Computed values

r2SCAN+rVV10 run on YRhBi₂ in No. 129 finished: magnetic moment = 0.1 μB per atom
r2SCAN meta-GGA run on Ni₅Al in No. 189 finished: magnetic moment = 0.3 μB per atom
r2SCAN+U+rVV10 run on BaSn₂VCl₈ in No. 2 finished: magnetic moment = 0.0 μB per atom
r2SCAN+rVV10 run on Na₂TlNpBr₈ in No. 10 finished: magnetic moment = 0.0 μB per atom
r2SCAN meta-GGA run on NaFeCoAs₂ in No. 119 finished: magnetic moment = 0.0 μB per atom
r2SCAN meta-GGA run on Sc11Mg9Zn4 in Cmmm finished: magnetic moment = 0.0 μB per atom
r2SCAN meta-GGA run on Co2FeAl in P4/mmm finished: magnetic moment = 1.3 μB per atom; vs experiment: Co2FeAl (Heusler, Fm-3m): saturation moment per atom 1.3 μB
r2SCAN+rVV10 run on Tl₃NpPu₂Te₆ in No. 12 finished: magnetic moment = 0.0 μB per atom
r2SCAN meta-GGA run on Ba2MnTiS6 in R-3m finished: magnetic moment = 0.0 μB per atom
r2SCAN meta-GGA run on Co2NiAl in I-4m2 finished: magnetic moment = 1.0 μB per atom
r2SCAN meta-GGA run on Cs2Pa3UO12 in R-3m finished: magnetic moment = 0.1 μB per atom
r2SCAN+U run on Cs₆NpO₆ in No. 148 finished: magnetic moment = 0.1 μB per atom
r2SCAN meta-GGA run on U₆Fe₁₆Si₇ in No. 225 finished: magnetic moment = 0.7 μB per atom
r2SCAN meta-GGA run on URuB₄ in No. 65 finished: magnetic moment = 0.0 μB per atom
r2SCAN+U run on NaTaVO₅ in No. 15 finished: magnetic moment = 0.0 μB per atom
r2SCAN meta-GGA run on Sc₄ZrCo₅ in No. 123 finished: magnetic moment = 0.2 μB per atom